Compound	Space group	Method	Result
cubic perovskite BaZrO3	-	r2SCAN+rVV10, averaged at 300 K	mean hole mass 2.00 mₑ
YTeCl	Pmmn, #59	a calculation of effective masses (r2SCAN on HSE06+D3's structure, without spin-orbit coupling)	mean hole mass 0.47 mₑ; density-of-states mass of the electrons 2.08 mₑ; electron mass in the lightest direction 0.99 mₑ; electron mass in the heaviest direction 1.48 mₑ; electrons' distance to the next band at their edge 0.02 eV; density-of-states mass of the holes 0.84 mₑ